{"formula": "CaLaNi2As2", "sg": "P-3m1", "xc": "GGA-PBEsol", "compression modulus [GPa]": 91}
{"formula": "MgHg₄Se₂Te₃", "sg": "I4̄m2", "xc": "PET-MAD-S 1.6 (machine-learned potential)", "compression modulus [GPa]": 41}
{"formula": "Si3GeCl8", "sg": "Pm", "xc": "rVV10", "compression modulus [GPa]": 13}
{"formula": "Hg₂CdSeTe₂", "sg": "Cm", "xc": "Stillinger-Weber (force field)", "compression modulus [GPa]": 45}